Computed values

| Formula | Symmetry | Theory | Enthalpy of formation [eV/atom] |
|---|---|---|---|
| In6NP4As | R3, #146 | r2SCAN meta-GGA | -0.27 |
| Ba8Ge2AsP | I4/mmm, #139 | r2SCAN meta-GGA | -0.84 |